Nb on Mo's site beside O on Se's site in free-standing monolayer 2H-MoSe2 by HSE06 (remark: not checked against measurements) → formation energy when neutral (from bcc Nb, O2 gas, bcc Mo and solid Se) -2.00 eV
F_S in free-standing puckered monolayer GeS by rev-vdW-DF2 (remark: not checked against measurements) → formation energy when neutral (from F2 gas and α-S) -1.21 eV
F_S adjacent to V_S in the same S plane, free-standing 2H-WS₂ single layer by rev-vdW-DF2 (remark: a lower bound, as the guest's own compounds aren't counted; not checked against measurements) → formation energy when neutral (W-rich, with F from F2 gas) 0.19 eV, formation energy when neutral (S-rich, with F from F2 gas) 2.68 eV
Fe on Mo's site beside O on S's site in free-standing monolayer 2H-MoS2 by r²SCAN+rVV10 (remark: not checked against measurements) → formation energy when neutral (from bcc Fe, O2 gas, bcc Mo and α-S) 2.15 eV
Ni adatom (on Se face) on free-standing Janus 2H-WSSe monolayer by HSE06 (remark: a hybrid suits the metal reservoir poorly; not checked against measurements) → formation energy when neutral (from fcc Ni) 2.13 eV
single-atom Al adsorbate on free-standing puckered SnS monolayer by r²SCAN+rVV10 (remark: not checked against measurements) → formation energy when neutral (from fcc Al) 1.92 eV
adsorbed Ti atom on suspended monolayer WSe₂ (2H phase) under 2% biaxial compression by rev-vdW-DF2 (remark: the same atoms are lower as another defect; not checked against measurements) → formation energy when neutral (from hcp Ti) 3.63 eV
Co_Pd point defect in a free-standing Cairo-pentagonal PdS₂ monolayer by r²SCAN+rVV10 (remark: not checked against measurements) → formation energy when neutral (from hcp Co and fcc Pd) 0.32 eV
substitutional In on the Si site in freestanding WSi₂N₄ monolayer by r²SCAN+rVV10 (remark: depends on the cell's size; not checked against measurements) → formation energy when neutral (from solid In and diamond-structure Si) 4.17 eV
Al on Se's site in free-standing monolayer 1T-PtSe2 by rev-vdW-DF2 (remark: depends on the cell's size; not checked against measurements) → formation energy when neutral (from fcc Al and solid Se) 0.78 eV
Ag substituting for N in free-standing single-layer h-BN by rev-vdW-DF2 (remark: a lower bound, as the guest's own compounds aren't counted; not checked against measurements) → formation energy when neutral (B-rich, with Ag from fcc Ag) 5.72 eV, formation energy when neutral (N-rich, with Ag from fcc Ag) 8.27 eV
vanadium-on-tin defect in a suspended monolayer of 1T-SnS₂ by rev-vdW-DF2 (remark: a lower bound, as the guest's own compounds aren't counted; not checked against measurements) → formation energy when neutral (Sn-rich, with V from bcc V) -0.62 eV, formation energy when neutral (S-rich, with V from bcc V) -1.73 eV
Al on S's site in free-standing monolayer 1T-HfS2 by HSE06 (remark: depends on the cell's size; not checked against measurements) → formation energy when neutral (from fcc Al and α-S) 5.13 eV
Pb on Ga's site in free-standing monolayer GaS by HSE06 (remark: a lower bound, as the guest's own compounds aren't counted; not checked against measurements) → formation energy when neutral (Ga-rich, with Pb from fcc Pb) 2.39 eV, formation energy when neutral (S-rich, with Pb from fcc Pb) 0.84 eV
an adatom of Al on free-standing monolayer SnSe (puckered) by HSE06 (remark: not checked against measurements) → formation energy when neutral (from fcc Al) 1.82 eV